Computed values

When Na on Al's site in In3AlAs4 (P-43m) (an ordered alloy) is calculated with r²SCAN+rVV10, the r_min(Na–As), charge state q = 0 is 2.78 Å, the Na dopant offset from the lattice site at q = 0 is 0.59 Å, the r_min(Na–As), charge state q = -1 is 2.73 Å and the Na dopant offset from the lattice site at q = -1 is 0.54 Å. When the reaction WO2Br2* → WO2Br* + Br* on W(110) is calculated with rev-vdW-DF2, the tungsten-bromine distance in the activated complex (bond being broken) is 3.47 Å, the ν‡ (magnitude of the imaginary frequency, fixed slab) is 52 cm⁻¹, the net atomic Bader charges summed over the adsorbate in the transition state is -1.63 e and the change in forward activation energy on including zero-point energy is -0.01 eV.